* orthorhombic Th-Pt compound ThPt (space group #63): phonons alone in r²SCAN, at 300 K mean free path of electrons at 300 K 9.3 nm
* tetragonal Sc-Tc-Ag compound Sc2TcAg2 (space group #139): DFT-r2SCAN energy of formation -0.27 eV per atom
* hexagonal LaHI2 (space group #194), temperature: 300, carriers: holes, doping: 19: r²SCAN's bands with HSE06's correction to the gap (with spin-orbit coupling) theoretical band gap with spin-orbit coupling 3.89 eV
* orthorhombic SnOsS (tin osmium sulfide) (space group #31): DFT-PBEsol volume 17.8 Å³ per atom
* orthorhombic KLiO (potassium lithium oxide) (space group #64): DFT-HSE06 theoretical band gap 4.01 eV
* hexagonal La-Mg-Al compound La2Mg3Al (space group #194): PBEsol with the coupling to phonons Sommerfeld coefficient γ 27.64 mJ/(mol K²)
* half-Heusler lithium zinc antimonide: DFT-r2SCAN density 5.05 g/cm³, energy above competing phases 10 meV/atom, cohesive energy 2.31 eV/atom [experiment: LiZnSb (GaGeLi type, P63mc): density = 5.222 g/cm³]
* BCT-zinc oxide, carriers: electrons: a thermal average over PBEsol's bands (fitted to HSE06's) electrons' conductivity mass on HSE06's bands 0.274 mₑ
* rhombohedral Pb2CdWO6 (lead cadmium tungsten oxide) (space group #148), NM calculation: DFT-HSE06 theoretical least direct gap 3.54 eV, density 9.61 g/cm³
* tetragonal Sc2RhO2 (scandium rhodium oxide) (space group #139): DFT-PBEsol volume 13.9 Å³ per atom
* monoclinic Ga2Hg3Te5Br2 (space group #5): r²SCAN+rVV10 energy of formation -0.40 eV per atom
* orthorhombic Hf3AlN (hafnium aluminum nitride) (space group #63): DFT-r2SCAN volume 16.6 Å³ per atom